{"compound": "Al2InNAs2", "space_group": "Cm", "system": "(010) surface, 5.6 Å thin film", "method": "r2SCAN+D3(BJ)", "calculated band gap [eV]": 0.96}
{"compound": "Zr7Sc", "space_group": "Immm", "system": "neutral oxygen interstitial defect, 24-atom supercell, Zr-rich conditions", "method": "HSE06", "remark": "doubtful: it includes the strain energy of another functional's geometry", "formation energy [eV]": -5.73}
{"compound": "MoVPtSe6", "space_group": "Cm", "system": "atomically thin sheet, 2 ML", "method": "LDA", "density of states within about 0.2 eV of the Fermi level [states/eV per atom]": 0.442}
{"compound": "Sc3O", "space_group": "P6_3/mcm", "system": "neutral oxygen monovacancy, 24-atom supercell, O-rich conditions", "method": "LDA", "remark": "doubtful: it includes the strain energy of another functional's geometry", "formation energy [eV]": 7.13}
{"compound": "AlGa2BAs4", "space_group": "Cm", "method": "r2SCAN", "volume [Å³ per atom]": 20.3}
{"compound": "Ga3PAs2", "space_group": "Cc", "method": "HSE06", "calculated smallest direct gap [eV]": 1.820}
{"compound": "PdNbHf", "space_group": "P4/nmm", "system": "(100) surface, 6.8 Å thin film", "method": "HSE06", "density of states within about 0.2 eV of the Fermi level [states/eV per atom]": 0.707}
{"compound": "CdNaPS4", "space_group": "I-4", "method": "MACE-MPA-0 (machine-learned potential)", "shear modulus (Hill average) [GPa]": 5.51, "Young's modulus (Hill average) [GPa]": 15.35, "elastic constant C11 [GPa]": 35.03, "elastic constant C12 [GPa]": 17.43, "elastic constant C13 [GPa]": 20.41, "elastic constant C33 [GPa]": 28.98}